HSE gives tetragonal cesium superoxide [I4/mmm, No. 139] an E_form of -0.84 eV/atom. Experimentally, it has a formation enthalpy of -286.2 kJ/mol, or -0.9888 eV/atom (single crystal, 298 K).
RPBE gives hexagonal tungsten carbide an E_form of -0.10 eV/atom. In experiments on WC (P-6m2), the formation enthalpy is -41 kJ/mol (hexagonal).
vdW-DF3-opt2 predicts that alpha-alumina has an E_form of -3.26 eV/atom. Measurements on it find a formation enthalpy of -1675.7 kJ/mol (α).
GGA-PBEsol predicts that CePt [Cmcm, No. 63] has an E_form of -0.96 eV/atom. Experiment gives CePt (Cmcm) a formation enthalpy of -1.076 eV/atom (298 K, high temperature calorimetry).
r2SCAN+D4 predicts that BaFeSi4O10 [P4/ncc] has an E_form of -2.92 eV/atom.
PET-OMat (a learned potential that was trained on PBE), at its own relaxed structure and not DFT's predicts that CdCl2-type nickel chloride [R-3m, No. 166] has an E_form of -0.62 eV/atom. When it is measured, the formation enthalpy is -305 kJ/mol (trigonal, 298 K).
r2SCANh gives hP12-tungsten diboride an E_form of -0.33 eV/atom.
optB88-vdW gives CsCdAuS2 [Cmme, No. 67] an E_form of -0.82 eV/atom.
HSEsol predicts that dimorphite (tetraarsenic trisulfide) [Pnma, No. 62] has an E_form of -0.12 eV/atom.
PBE0 predicts that B2 cesium iodide has an E_form of -1.70 eV/atom. As measured, CsI (Pm-3m) has a formation enthalpy of -337 kJ/mol (298 K).
HSE gives La5Si3 [I4/mcm] an E_form of -0.68 eV/atom.
r2SCANh gives CsDyCdSe3 [Cmcm] an E_form of -1.65 eV/atom.
vdW-DF2 gives ZrSeS [P3m1, No. 156] an E_form of -1.55 eV/atom.
GGA-PBE gives gadolinium arsenide [Fm-3m, No. 225] an E_form of -1.54 eV/atom. Measurements on GdAs (Fm-3m) find a formation enthalpy of -74.4 kcal/mol, or -1.61 eV/atom (NaCl structure).
PET-OMATPES (a learned potential that was trained on r2SCAN), at its own relaxed structure and not DFT's predicts that phenacite-type lithium tungstate has an E_form of -2.39 eV/atom. When Li2WO4 (R-3) is measured, the formation enthalpy is -1603 kJ/mol.
RPBE gives Pb5S2I6 [C2/m, No. 12] (remark: it relaxed far from the starting structure) an E_form of -0.62 eV/atom.